Simulation summary

| Formula | Symmetry | System | Theory | Remark | Substitution energy [eV] |
|---|---|---|---|---|---|
| copper monosulfide (CuS) | P4<sub>2</sub>/mmc, No. 131 | silver substitutional on copper (Ag<sub>Cu</sub>), 1 in 16 | PBEsol | - | 0.33 |
| SrCuSb | P63/mmc | Sn substituting for Sb, 1 in 8 | r2SCAN | doubtful | 1.01 |